{"compound": "isolated neutral Be–Ge atom pair", "system": "collision: head-on, energy: CM frame, electronic state: lowest found", "method": "scalar-relativistic PBE0", "remark": "not checked against measurements", "closest-approach distance at 1 eV [Å]": 1.620, "closest-approach distance at 3 eV [Å]": 1.501, "closest-approach distance at 10 eV [Å]": 1.262, "closest-approach distance at 30 eV [Å]": 0.976, "closest-approach distance at 100 eV [Å]": 0.699, "closest-approach distance at 300 eV [Å]": 0.4986}
{"compound": "surface-hydroxylated α-Al2O3(0001) with bridge-bonded OH at an areal density of 15.3 nm⁻²", "system": "band of the bend of OH bonded to two Al and Hf (the lower in wavenumber of 2 such; 2 modes per cell) at the reacting site before the step O-HfCl3* + H2O → O-HfCl2(OH)* + HCl (earlier: HfCl4 binds at O-H and loses Cl as HCl), simulation cell of 1.4 nm²", "method": "rev-vdW-DF2", "remark": "such values missed their lab check in r2SCAN+rVV10; less sure, as it couples to atoms that were held", "intensity-weighted mean harmonic frequency [cm^-1]": 826}
{"compound": "gas-phase dissociation CrMe → Cr + CH3", "method": "B2GP-PLYP-D3(BJ)//ωB97X-D3(BJ)", "remark": "not checked against measurements", "energy required to break the bond at T = 0 K [eV]": 1.89}
{"compound": "capacitor at V = 0 (film: wurtzite Zn0.67Mg0.33O (0001), both electrodes: TiN (111) with N termination)", "system": "single-domain film of 8 cation layers, zigzag-chain ordering of the minority cation, abrupt interfaces, rocksalt TiN coherently strained to the film", "method": "PBEsol on r2SCAN+rVV10 geometries", "remark": "the same calculation in HSE06 missed its lab check; the electrode is strained by up to 6.1%; an electrode reconstructed; a band edge is near the Fermi level in r2SCAN+rVV10, so carriers may spill into the film", "electron injection barrier at the electrode from which the polarization points away [eV]": -0.02, "conduction-band offset from the electrode Fermi level (P toward the interface) [eV]": 0.67, "hole Schottky barrier height with polarization pointing away from the interface [eV]": 1.63, "hole barrier Φ_h at the interface with positive bound polarization charge [eV]": 0.94}
{"compound": "cyclo[CH(SiCl)CHCHCHCH] adsorbed on Sc/Si-terminated ScSi(010) (axes c < a < b)", "method": "RPBE//rev-vdW-DF2", "remark": "the same calculation in rev-vdW-DF2 missed its lab check; the program warned about an electronic state; some starts fell apart, so it may be short-lived", "ΔE_form (ref. HCl(g), SiH4(g), CH4(g), H2(g)) [eV]": 6.59}
{"compound": "antipolar Pbca phase of HfO2 with Y and Ta substituted on 12.5% and 12.5% of the cation sites, respectively", "system": "fully relaxed, single Hf24Y4Ta4O64 SQS", "method": "LDA", "remark": "not checked against measurements", "energy relative to the polar o-phase (Pca2_1) [meV per formula unit]": -15.5}
{"compound": "gas-phase reaction LuBr3 → LuBr2 + Br", "method": "ωB97M-V//PBE0-D3(BJ)", "remark": "not checked against measurements", "bond dissociation enthalpy at 298 K [kJ mol⁻¹]": 437.1, "ΔG (298 K, 1 bar) [kJ mol⁻¹]": 396, "ΔG (500 K, 1 bar) [kJ mol⁻¹]": 366, "ΔG (700 K, 1 bar) [kJ mol⁻¹]": 336}
{"compound": "Yb-substituted AlN in the layered hexagonal phase, kept flat, with Yb at 8.33% cation-site occupancy", "system": "fully relaxed, single Al44Yb4N48 SQS", "method": "LDA", "remark": "the same calculation in HSE06 missed its lab check; 4f levels left out", "computed band gap E_g (counting any defect levels) [eV]": 3.06}
{"compound": "Ge-I", "system": "point defect Re_{Ge}, q = -1, defect density 1×10²⁰ cm⁻³, without phonon-carrier scattering", "method": "r2SCAN + T-matrix and Boltzmann transport", "remark": "this method missed its lab check on dopants that give free carriers", "lattice thermal conductivity κ_L at 200 K [W/(m·K)]": 54.9, "lattice thermal conductivity κ_L at 400 K [W/(m·K)]": 30.6, "lattice thermal conductivity κ_L at 600 K [W/(m·K)]": 21.3}
{"compound": "(100)-oriented silicon (2×1 surface, 1 NH2 + 1 H on each dimer, all NH2 on one side of the dimer row)", "system": "etch step (*Si)2(*SiH)Si(NH2) + HF(g) + H2O(g) → (*Si)(*SiH)SiF(NH2) + *SiH + H2O(g) (HF breaking the Si-Si back bond, with H2O as the proton's relay), in-plane cell area of 1.18 nm²", "method": "HSE06-D3(BJ)//r2SCAN+rVV10", "remark": "its k-points omit Γ, so the gap may be too wide", "computed electronic band gap of the thin slab prior to the step, with surface states included [eV]": 1.96, "slab HOMO energy vs. vacuum before the reaction step [eV]": -4.82, "pre-reaction lowest unoccupied energy level of the slab with respect to vacuum [eV]": -2.86, "computed band gap of the thin slab at the transition state, including surface states [eV]": 2.02, "computed electronic gap of the thin product slab (surface states included, no gas-phase products present) [eV]": 2.10, "vacuum-referenced energy of the slab's highest occupied state after reaction and desorption of any volatile product [eV]": -4.91}
{"compound": "low-density non-crystalline InGaZnO4 (mass density 4.75 g/cm³)", "system": "Ga atom (bonded to 4 O; 2.26 Å from the defect) at interstitial H (charge -1; as a hydroxyl; nearest metals Ga at 2.3 Å, Zn at 2.4 Å, In at 2.6 Å, Zn at 2.9 Å and In at 3.0 Å)", "method": "r2SCAN", "remark": "not checked against measurements; a learned potential made the glass; metals trap two of the electrons, and in HSE06 such forms are almost never as stable as charge +1; without the cell's charged background, about 0.2 eV higher per unit of positive charge; with the core hole its sign may differ", "initial-state Ga 1s core-level binding energy shift relative to the Ga average in the defect-free film [eV]": 0.29, "initial-state contribution to the Ga 1s binding energy shift, referenced to the same atom with no defect present [eV]": 0.18}
{"compound": "amorphous SiO2 of low density", "system": "one Ne atom, at one cell's lowest site, centred 3.07 Å from the nearest atom of the undisturbed glass, closest contact Ne to O 3.08 Å", "method": "r2SCAN+rVV10", "remark": "not checked against measurements; the glass is a bond-switching model", "solution energy E_sol (gas-phase reference, negative = bound) [eV]": -0.11, "zero-point energy correction to the solution energy [eV]": 0.01}
{"compound": "Si3N4 (amorphous, 4.3 NH2 + 4.3 NH per nm²)", "system": "Hf atom (in HfI3; bonded to 3 I, and to 3 N of the surface) of reacted HfI4 (split into HfI3 (on N) and I (on Si)), 0.86 nm⁻² coverage", "method": "r2SCAN ΔSCF on r2SCAN+rVV10 geometries", "remark": "not checked against measurements; one small patch, and a learned potential made the glass; the surface is metastable, as it has a lower form; other products may be lower; less sure for a transition metal in a compound", "Hf 4f7/2 chemical shift referenced to the hafnium atom bonded to 4 I in the free HfI4 molecule [eV]": -2.99, "Hf 4f7/2 initial-state shift vs. Hf bound to 4 I in HfI4(g) [eV]": -2.06, "Hf 4f7/2 BE shift due to final-state effects, referenced to Hf with 4 bonded I neighbors in HfI4 vapor [eV]": -0.93}
{"compound": "AlCl on Al-terminated RuAl(100)", "method": "detailed balance with unit sticking on rev-vdW-DF2", "remark": "this method missed its lab check on binding energies", "desorption rate constant at 200 °C, log10(k/s⁻¹)": 0.9, "desorption rate constant at 300 °C, log10(k/s⁻¹)": 3.4, "desorption rate constant at 400 °C, log10(k/s⁻¹)": 5.2}
{"compound": "H2O adsorbed on Cu(111)", "method": "detailed balance with unit sticking on optB88-vdW//rev-vdW-DF2", "remark": "the same calculation in rev-vdW-DF2 missed its lab check on binding energies", "desorption rate constant at 200 °C, log10(k/s⁻¹)": 11.5, "desorption rate constant at 300 °C, log10(k/s⁻¹)": 11.9, "desorption rate constant at 400 °C, log10(k/s⁻¹)": 12.2}
{"compound": "the reaction Al(CH3)2* + MoOCl4* → Al(CH3)2Cl* + MoOCl3* on Mo(110)", "method": "harmonic transition-state theory on optB88-vdW//rev-vdW-DF2", "remark": "the same calculation in rev-vdW-DF2 missed its lab check on barriers; the path may rise further; only an estimate, as no saddle converged; further bonds break past the saddle", "log10(k_f/s⁻¹) at 200 °C, per site at unit coverages": 9.0, "log10(k_f/s⁻¹) at 300 °C, per site at unit coverages": 9.5, "log10(k_f/s⁻¹) at 400 °C, per site at unit coverages": 9.9, "300 °C reverse rate constant per site at unit coverages, log10(k/s⁻¹)": 4.8}
{"compound": "a-Ta2O5 (4.7 OH/nm²)", "system": "MoO2Cl2 adsorbed on a full inhibitor layer of trimethoxy(propyl)silane (bound by Si(nPr)(OMe)3 + H* → SiC5H13O2* + CH4O; 1.6 per nm²), A = 1.27 nm², P = 10 Pa", "method": "transition-state theory on ωB97M-V//r2SCAN+rVV10", "remark": "not checked against measurements; one patch of a glass that a learned potential made; the slab has a lower form; with estimated vibrations", "log₁₀ of the equilibrium fractional surface coverage of the undissociated molecule at 400 °C, reactions excluded": -7.0}
{"compound": "amorphous HfO2 with 6.7 F per nm²", "system": "reaction Hf* + 4 F* + 4 CH4(g) → Hf vacancy + Hf(CH3)4(g) + 4 HF(g) at a top Hf atom (originally bonded to 5 F and 1 O), 1.19 nm² cell", "method": "HSE06-D3(BJ)//r2SCAN+rVV10", "remark": "r2SCAN+rVV10 missed its lab check on which materials etch; one patch of a glass that a learned potential made; the surface is metastable, as it has a lower form", "ΔE_rxn per atom removed (overall reaction) [eV]": 13.33}
{"compound": "ScI adsorbate on the Al3Sc(111) slab with mixed Al–Sc termination and a pre-existing Al adlayer of 13.8 atoms/nm²", "system": "A = 1.16 nm²", "method": "RPBE//rev-vdW-DF2", "remark": "the same calculation in rev-vdW-DF2 missed its lab check on clean surfaces", "formation energy (reference species: Sc(s), HI(g), H2(g)) [eV]": -1.64, "adsorption energy difference from the bare surface (positive if weaker) [eV]": 0.34}
{"compound": "adsorbed BO on the Si-terminated (011) facet of PtSi (axes chosen so that b < a < c)", "method": "rev-vdW-DF2", "minimum adsorbate–surface B–Pt distance [Å]": 2.08, "minimum adsorbate–surface B–Si distance [Å]": 2.35, "minimum adsorbate–surface O–Si distance [Å]": 1.77, "d(B–O) in the adsorbate [Å]": 1.34}
{"compound": "C-for-Se substitution in a freestanding 1T-phase HfSe2 monolayer", "method": "dielectric-dependent range-separated hybrid r2SCAN", "remark": "a shallow level, mostly set by the cell's size; depends on the cell's size; one charge is never the lowest in HSE06 (negative U); a charge is only barely stable; such values missed their lab check", "(−1/−2) defect level above the top of the valence band [eV]": 0.84, "(−1/−2) defect level below the bottom of the conduction band [eV]": 1.21, "(-1/-2) charge transition level relative to the vacuum level [eV]": -5.65}
{"compound": "isolated neutral Sb–Au atom pair", "system": "pair energy minus the sum of the isolated-atom energies, lowest state found", "method": "scalar-relativistic ωB97M-V", "remark": "not checked against measurements", "energy relative to the separated atoms at R = 1.5 Å [eV]": 36.03, "energy relative to the separated atoms at R = 1.6 Å [eV]": 22.29, "energy relative to the separated atoms at R = 1.8 Å [eV]": 7.459, "energy relative to the separated atoms at R = 2 Å [eV]": 1.213, "energy relative to the separated atoms at R = 2.2 Å [eV]": -1.254, "energy relative to the separated atoms at R = 2.4 Å [eV]": -2.040}
{"compound": "C", "space_group": "Fd-3m, no. 227", "system": "point defect Br_{C}, Δμ_i = 0 for all elements, relative to the elemental phases", "method": "HSE06", "remark": "not checked against measurements", "formation energy at the VBM for charge state -1 [eV]": 22.87}
{"compound": "tetragonal MoSi2(112) slab, Si-terminated, with adsorbed atomic Br", "method": "optB88-vdW//rev-vdW-DF2", "remark": "the same calculation in rev-vdW-DF2 missed its lab check", "ΔE_ads (negative for stable adsorption) [eV]": -3.26, "ΔE_form (ref. HBr(g) and H2(g)) [eV]": -1.63}
{"compound": "adsorbed palladium cluster of 4 atoms on the clean Ti-terminated TiN(111) surface", "system": "lowest-energy structure found, unreacted with the surface", "method": "r2SCAN+rVV10", "remark": "this method missed its lab check; a larger cell may hold a lower, longer shape; the slab's magnetism may be an artefact; this method wrongly makes the bulk metal magnetic", "formation energy per metal atom (reference: bulk metal) [eV]": -0.72}
{"compound": "isolated neutral Na–Ti atom pair", "system": "pair energy minus the sum of the isolated-atom energies, lowest state found", "method": "scalar-relativistic r2SCAN", "remark": "not checked against measurements", "energy relative to the separated atoms at R = 0.4 Å [eV]": 1071.7, "energy relative to the separated atoms at R = 0.45 Å [eV]": 765.4, "energy relative to the separated atoms at R = 0.5 Å [eV]": 555.3, "energy relative to the separated atoms at R = 0.6 Å [eV]": 311.8}
{"compound": "*SiH2Br2 → *SiHBr2 + *H on TaSi2(10-12) (Si-terminated)", "method": "harmonic transition-state theory on r2SCAN+rVV10//rev-vdW-DF2", "remark": "the same calculation in rev-vdW-DF2 missed its lab check on barriers; it probably has a faster way to split", "log10 of the forward rate constant in s⁻¹ at 200 °C": 13.0, "log10 of the forward rate constant in s⁻¹ at 300 °C": 13.1, "log10 of the forward rate constant in s⁻¹ at 400 °C": 13.1, "300 °C reverse rate constant per site at unit coverages, log10(k/s⁻¹)": 8.9, "common logarithm of the reaction probability per molecule striking the surface from the gas at 300 °C": 0.0}
{"compound": "CoSi2(111) (bare, Si-Co-Si termination)", "system": "Cl atom (bonded to S; one of 2 alike) of intact adsorbed SOCl2, 0.91 nm⁻² coverage", "method": "r2SCAN on r2SCAN+rVV10 geometries", "remark": "at best metastable, as a reacted form is lower", "ground-state Bader charge of Cl [e]": -0.28, "Cl Bader charge (core-hole state, incl. hole charge) [e]": 0.09, "Bader electrons gained by the adsorbate upon core-hole creation (overestimates the charge transfer)": 0.78}
{"compound": "Al4OSi6Sr10", "space_group": "Immm, no. 71", "system": "r2SCAN-relaxed structure, a < b < c", "method": "r2SCAN + spin-orbit coupling + Boltzmann transport with a constant mean free path", "remark": "not checked against measurements", "transverse ordinary magnetoresistance Δρ/ρ_0 (three-axis mean, B × mean free path = 100 T·nm) [%]": 2.0, "transverse ordinary magnetoresistance Δρ/ρ_0 (three-axis mean, B × mean free path = 1000 T·nm) [%]": 100, "orbital contribution to the longitudinal magnetoresistance at Bλ = 100 T nm, averaged over x, y and z [%]": 1.2, "orbital contribution to the longitudinal magnetoresistance at Bλ = 1000 T nm, averaged over x, y and z [%]": 36}
{"compound": "single Ti self-adatom on Ti(0001) under 1.5% biaxial compression", "method": "transition-state theory on RPBE with PBEsol's prefactor", "remark": "not checked against measurements", "single-path hopping rate in the most favorable direction at 25 °C [s⁻¹]": 1.6e+10, "single-path hopping rate in the most favorable direction at 100 °C [s⁻¹]": 3.4e+10}
{"compound": "vacancy-compensated Ca-doped Pca2₁ HfO2, Ca on 3.12% of cation sites and vacancies on 1.56% of O sites", "system": "(111)-oriented film at -3% biaxial strain, single Hf31CaO63 special quasirandom structure", "method": "r2SCAN+rVV10", "crystallographic density [g/cm3]": 10.621, "effective frequency of the polar phonons [cm^-1]": 321}
{"compound": "SiC", "space_group": "P63mc", "system": "cleavage through a sheet of interstitial H in the (0001) plane, 4H polytype, 24.4 H per nm² or 2 per primitive cell of the plane, neutral cell, cut between atomic planes 1.89 Å apart, with Si outermost on one side and C on the other, with H in the crystal before cleaving", "method": "r2SCAN", "remark": "the guests by themselves already part the crystal; on a k-mesh that may miss the band edges", "computed bandgap with any defect states taken into account [eV]": 2.52}